DFT results

Cu6SeTe5 [Cm] by PBEsol -> average DOS within approximately ±0.4 eV of the Fermi level 0.384 states/eV per atom
ZrVC2 [C2/m] by PET-OMat-S (machine-learned potential) -> ΔE_f -0.56 eV per atom
spinel CoRh2O4 by mBJ -> net magnetic moment μ 0.00 μB per atom
Co4C2AsCl [P-6m2], at a pressure of 2 GPa by r2SCAN -> average DOS within approximately ±0.2 eV of the Fermi level 0.391 states/eV per atom
SiGe [Pmma] by Tersoff (force field) -> Debye temperature Θ_D from the average sound velocity 448.7 K
Y6ScInN8 [C2/m] by PBE -> orientationally averaged effective hole mass (harmonic average) 0.513 m₀
ZrGeO4 [P4/nbm] by MACE-MPA-0 (machine-learned potential) -> lowest optical phonon frequency at Γ (imaginary shown as negative) 140.8 1/cm
Pb3In2O5F2 [I4/mmm] by r2SCAN -> orientationally averaged effective hole mass (harmonic average) 0.774 m₀
In2PAs [P-4m2], -1% biaxial strain in the (100) plane by PET-OMat-S (machine-learned potential) -> E(ε) − E(0) 1.851 meV/atom, avg. in-plane stress (+ = tension) -1.075 GPa
MgGeN2 [P3m1] by LDA -> elastic stiffness coefficient c33 302.2 GPa, elastic stiffness coefficient c44 59.99 GPa
Ti3Zn [Pmm2], +0.75% equibiaxial strain in (001) by PBE -> volume per atom 16.6 A^3/atom
VTe2, two-dimensional (2D) nanosheet by LDA -> work function φ 4.80 eV
Hf2ZrSe6 [P-31m], at a pressure of 1.5 GPa by LDA (VWN) -> theoretical E_g 0.00 eV
Fe3Co3PtNi5 [Pm], +2.4% uniaxial strain along [001], other dimensions held by PBEsol -> average DOS within approximately ±0.4 eV of the Fermi level 0.846 states/eV per atom, spin polarization near the Fermi level -47.57 %, maximum spin magnetic moment on a single atom 2.791 μB, E(ε) − E(0) 6.610 meV/atom, uniaxial stress (tension positive) 7.973 GPa
PbSrTi2O6 [Fm-3m], -1% uniaxial strain along [001] by PBEsol -> theoretical lowest direct bandgap 1.936 eV
GeSi7 [Cm], at a pressure of 1.5 GPa by HSE06 -> theoretical lowest direct bandgap 1.529 eV
L10 TiAl, -2.4% equibiaxial strain in (100) by MEAM (force field) -> volume per atom 16.2 A^3/atom
Hf2SnGeO8 [P2] by revTPSS (remark: doubtful: it includes the strain energy of another functional's geometry) -> ΔE_f -2.53 eV per atom
TiWCN [R3m] by PBEsol -> ΔE_f -0.79 eV per atom
Sn2CTe6 [C222], at a pressure of 3 GPa by PBE -> ρ_calc 4.804 g/cm3, mean nearest-neighbour (NN) spacing 2.458 Å, shortest bond length from Te to its first coordination sphere 2.176 Å, volume change -13.12 %
Ag3Zn3Sn2 [Pmm2], on the lattice of Ag3Cd3Sn2 by PBE -> average DOS within approximately ±0.2 eV of the Fermi level 0.360 states/eV per atom
Li2GeTeO6 [R3] by PBE+D3(BJ) -> electron effective mass m* 0.53 m₀
BaMnAsBi [I4/mmm] by r2SCAN (remark: doubtful: it includes the strain energy of another functional's geometry) -> ΔE_f -0.89 eV per atom
Fe6PtPd5 [P4/mmm], -2.4% uniaxial strain along [100] by PBE (remark: doubtful) -> E(ε) − E(0) 7.217 meV/atom
Sn3Ge3N8 [R3] by PET-OMat-S (machine-learned potential) -> volume per atom 13.6 A^3/atom
KNaGa2Te4 [I422], +2% uniaxial strain along [110] by r2SCAN (remark: without LO-TO splitting) -> ω_max(Γ) 227 1/cm
Ge2SSe, sheet, +1% uniaxial strain along a shortest lattice vector by rev-vdW-DF2 -> valence band maximum below the vacuum level 4.61 eV
In4GaAlP6 [P3m1] by PBEsol -> orientationally averaged effective hole mass (harmonic average) 0.213 m₀, Voigt–Reuss–Hill shear modulus 35.36 GPa, Young's modulus (Voigt–Reuss–Hill average) 91.07 GPa, elastic stiffness coefficient c11 120.9 GPa, elastic stiffness coefficient c12 49.99 GPa
Sn7PbO8 [Cm] by LDA (remark: doubtful: it relaxed to a cell whose proportions differ from the given one's by over 8%) -> orientationally averaged effective hole mass (harmonic average) 1.196 m₀
MnGa [P2_13] by PBE -> volume per atom 14.2 A^3/atom
FeB4 [Pnnm], +3% biaxial strain in the (010) plane by PET-OMAD-S (machine-learned potential) -> E(ε) − E(0) 18.55 meV/atom, avg. in-plane stress (+ = tension) 13.51 GPa
Ge2SbGaTe5 [P3m1], -2.4% biaxial strain in the (0001) plane by rev-vdW-DF2 -> lattice parameter along the a axis 4.094 Å, c-axis lattice parameter 17.19 Å, ρ_calc 6.487 g/cm3, mean nearest-neighbour (NN) spacing 2.901 Å, shortest bond length from Ga to its first coordination sphere 2.750 Å, longest Ga–neighbour distance in the first coordination sphere 3.079 Å